DFT results

cubic Co<sub>2</sub>LiSn [Fm-3m, #225] (at the lattice parameters of Co<sub>2</sub>FeSn) was studied in WC, where its density of states within about 0.2 eV of the Fermi level equals 0.858 states/eV per atom, its mean Fermi velocity equals 2.896 10⁵ m/s and its largest spin moment on one atom equals 0.000 μB.

Within DFT-LDA, eta-AuSn4 [Ccce] is found to have a density of states within about 0.2 eV of the Fermi level of 0.446 states/eV per atom.

Within optPBE-vdW, hexagonal CaAuAs [P-6m2, #187] (under uniaxial strain of +4.5% in the [1-100] direction, other dimensions fixed) is found to have a density of states within about 0.2 eV of the Fermi level of 0.253 states/eV per atom, a mean Fermi velocity of 3.598 10⁵ m/s, an energy relative to the unstrained cell of 15.99 meV/atom and a uniaxial stress, positive in tension of 4.604 GPa.

MgTiCuZn [F-43m] (+1% biaxial strain in the (110) plane) was studied in AM05, where its density of states within about 0.2 eV of the Fermi level equals 0.542 states/eV per atom, its mean Fermi velocity equals 4.073 10⁵ m/s, its energy relative to the unstrained cell equals 1.914 meV/atom and its mean in-plane stress, positive in tension equals 2.129 GPa.